Calculated properties

cubic boron nitride, Be_B–Be_B center, charge -1, spin 1/2, about C2v symmetry, nucleus: B with 4 N at 1.55 to 1.58 Å, 3.96 Å from the atom with the most spin, mean of 2 alike by DD-PBE0 on HSE06 geometries => a_iso(¹¹B) -1.31 MHz, A_dip(¹¹B) (A∥ = A_iso + 2A_dip) 1.57 MHz, nuclear quadrupole coupling constant of ¹¹B -0.27 MHz, spin density integrated over the atom's Voronoi cell 0.006 electrons